Simulation summary

Crystal, Space group, Functional, Electronic dielectric permittivity ε_el (r2SCAN meta-GGA)
LiZnSnSbO6, Pnn2, r2SCAN meta-GGA, 3.85
Ge2SiO6, P4_2/mnm, r2SCAN meta-GGA, 3.74
RaPb2TeSe2, P-3m1, r2SCAN meta-GGA, 10.43
Pb2O3, R-3, r2SCAN meta-GGA, 5.37
Al4Si3P8, P3m1, r2SCAN meta-GGA, 9.10
BeGa2O4, Fd-3m, r2SCAN meta-GGA, 3.57
LiSrCaMg2AlN4, P2/m, r2SCAN meta-GGA, 5.06
Li3AlP2, Cmce, r2SCAN meta-GGA, 6.29
Ag2BeSnO4, I-4, r2SCAN meta-GGA, 5.47
SrCa2GeS4, Cm, r2SCAN meta-GGA, 5.69
Mg4Se3S, I-42m, r2SCAN meta-GGA, 4.13
KNaHfGeO5, P21, r2SCAN meta-GGA, 3.24
Tl4BeAl4Si2S13, I-4c2, r2SCAN meta-GGA, 4.61
Bi2Cd3OF10, C2, r2SCAN meta-GGA, 3.22
Ba2V2O7, P-1, r2SCAN meta-GGA, 3.41
CsBa2Sr2Ca2H5S4, I4/mmm, r2SCAN meta-GGA, 4.00